DFT results

lutetium copper oxide (LuCuO3) [P2_12_12] / r2SCAN+U / volumetric mass density: 8.03 g/cm³
aluminum molybdenum oxide (AlMo5O9) [P2/c] / r2SCAN+U / total magnetic moment per atom: 0.00 μ_B/atom
nickel iridium oxide (Ni3IrO5) [Pmn2_1] / r2SCAN+U / max. atomic moment: 1.67 μB / energy by which FM order is favored over the best competing order: -95 meV per magnetic atom
MoMn3Si2C2 [P3m1] / DFT-r2SCAN / volumetric mass density: 6.34 g/cm³ / energy relative to the most stable decomposition products: 189 meV/atom / E_coh: 5.08 eV/atom / density of states at the Fermi level: 0.38 per eV per atom
LiHg2Ni4AlO8 [P2/m] / r2SCAN+U / max. atomic moment: 1.67 μB / magnetization: 0.00 T / energy by which FM order is favored over the best competing order: -8 meV per magnetic atom
hafnium molybdenum oxide (HfMoO4) [P2_1/c] / r2SCAN+U / volumetric mass density: 7.85 g/cm³ / energy relative to the most stable decomposition products: 29 meV/atom / density of states at the Fermi level: 0.05 per eV per atom
RhSiSb [P21], no spin / r2SCAN+rVV10 / computed energy band gap: 0.00 eV
SrTi3Au5 [Cmcm] / DFT-r2SCAN / total magnetic moment per atom: 0.00 μ_B/atom
Li3LaAs2 [P-3m1], (01-13) surface / DFT-r2SCAN / E_surf: 0.72 J m⁻²
Nb4C3N [R-3m] / DFT-r2SCAN / enthalpy of formation: -0.77 eV/atom
gallium tin oxide (Ga2Sn2O5) [P2_1/c] / DFT-r2SCAN / total magnetic moment per atom: 0.00 μ_B/atom
MoS2 (moly disulfide) [P4_2/nmc] / rev-vdW-DF2 / enthalpy of formation: -0.28 eV/atom [observed: MoS2 (P63/mmc): formation enthalpy -275.31 kJ/mol, or -0.95112 eV/atom (298 K)]
Ge2S3 [R-3] / r2SCAN+rVV10 / enthalpy of formation: -0.35 eV/atom
intermetallic YPdPt6Al4 [P-6m2] / DFT-r2SCAN / V/N: 16.1 Å³ per atom
TlRuO4 [P-1] / r2SCAN+U / total magnetic moment per atom: 0.00 μ_B/atom
Mo3BN5 [P1] / DFT-r2SCAN / enthalpy of formation: -0.67 eV/atom